{"formula": "FeGe2", "sg": "I4/mcm", "case": "-0.8% uniaxial strain along [001]", "xc": "PET-OMat-S (machine-learned potential)", "lowest zone-center optical phonon frequency (negative if imaginary) [1/cm]": 135.3}